First-principles data

formula	symmetry	case	functional	bond length r(C–W) in the defect centre [Å]
bixbyite In2O3	Ia-3	C on O's site next to W on In's site, charge +1, C1 symmetry	HSE06 at r²SCAN's lattice	1.815